DFT results

Crystal & System & Theory & Remark & log10 kr (s⁻¹, ZPE-corrected, T = 125 °C) & log10 kr (s⁻¹, ZPE-corrected, T = 400 °C) \\
\hline
SiO2 on Si(110) & Si dangling bond (backed by three Si, a centre of the Pb family) near the interface, 0.9 Å into the Si from interface 1, total charge 0, reaction: Si• + H2S → Si-SH + H & LC-ωPBE + transition-state theory with a kT/h prefactor & one path at one site in one model; the bonds that change differ from those named; the released atom ends up bonded, not free; the products have a lower arrangement; not checked against measurements & 2.9 & 7.2 \\
silicon dangling bond backed by two Si and one Ge near the interface of SiO2 on Si0.5Ge0.5(001) biaxially strained to Si & 0.8 Å into the Si0.5Ge0.5 from interface 2, total charge 0, reaction: Si• + NH3 → Si-NH2 + H & r2SCAN + transition-state theory with a kT/h prefactor & one path at one site in one model; the bonds that change differ from those named; the released atom ends up bonded, not free; not checked against measurements & 2.9 & 7.2 \\